MgCd4S5 (R3m) by r2SCAN with spin–orbit coupling → undoped Seebeck coefficient (900 K) -760 μV/K
ordered SnTe₀.₂₅S₀.₇₅ (Pm) by r2SCAN with spin–orbit coupling (remark: The undoped crystal's own electrons and holes change the coefficient by 10 μV/K or more up to 10¹⁸ per cm³ at 600 K and up to 10¹⁹ at 900 K, and the second set's often at heavier doping and lower temperature too. Those values hang on the gap, and on giving electrons and holes the same relaxation time. r2SCAN usually makes a gap too narrow. HSE06 gives these bands a gap of 0.66 eV) → undoped Seebeck coefficient (900 K) 16 μV/K
YTe₂ (P4/nmm) by r2SCAN with spin–orbit coupling (remark: The undoped crystal's own electrons and holes change the coefficient by 10 μV/K or more up to 10²⁰ per cm³ at 300 K, up to 10²¹ at 600 K and up to 10²¹ at 900 K, and the second set's often at heavier doping and lower temperature too. Those values hang on the overlap, and on giving electrons and holes the same relaxation time. r2SCAN can close a real gap) → undoped Seebeck coefficient (a, 600 K) 2 μV/K
FeAs₄ (C2/m) by HSE06 with spin–orbit coupling → undoped Seebeck coefficient (third, 300 K) -155 μV/K, undoped Seebeck coefficient (third, 600 K) 280 μV/K, undoped Seebeck coefficient (third, 900 K) 230 μV/K
CdAl4Sb4S (R3m) by r2SCAN with spin–orbit coupling (remark: The undoped crystal's own electrons and holes change the coefficient by 10 μV/K or more up to 10¹⁸ per cm³ at 900 K, and the second set's often at heavier doping and lower temperature too. Those values hang on the gap, and on giving electrons and holes the same relaxation time. r2SCAN usually makes a gap too narrow. HSE06 gives these bands a gap of 1.14 eV) → undoped Seebeck coefficient (a, 900 K) -16 μV/K
CoPSe (Pbca) by r2SCAN with spin–orbit coupling (remark: The undoped crystal's own electrons and holes change the coefficient by 10 μV/K or more up to 10¹⁹ per cm³ at 900 K, and the second set's often at heavier doping and lower temperature too. Those values hang on the gap, and on giving electrons and holes the same relaxation time. r2SCAN usually makes a gap too narrow) → undoped Seebeck coefficient (900 K) 22 μV/K
Al2GeTe4 (I-4) by r2SCAN with spin–orbit coupling (remark: The undoped crystal's own electrons and holes change the coefficient by 10 μV/K or more up to 10¹⁸ per cm³ at 600 K and up to 10¹⁹ at 900 K, and the second set's often at heavier doping and lower temperature too. Those values hang on the gap, and on giving electrons and holes the same relaxation time. r2SCAN usually makes a gap too narrow. HSE06 gives these bands a gap of 0.88 eV) → undoped Seebeck coefficient (a, 300 K) 150 μV/K
anti-K2NiF4-type Ca₄Sb₂O by HSE06 with spin–orbit coupling → undoped Seebeck coefficient (600 K) -235 μV/K